tetragonal MgGa2SiN4(100) surface (I-42m, No. 121), 11.4-Å-thick slab | PBEsol+D3(BJ) | CBM depth below vacuum: 5.57 eV
monoclinic MgY2F8(110) surface (C2/m, No. 12), 11.0-Å-thick slab | HISS | CBM depth below vacuum: 1.12 eV
trigonal CsK2At3(10-10) surface (P-3m1, No. 164), 4.5-Å-thick slab | r2SCAN+rVV10 | CBM depth below vacuum: 2.03 eV
HgF2 (Fm-3m), (110) surface, 9.8 Å film | r2SCAN+SOC | CBM depth below vacuum: 6.02 eV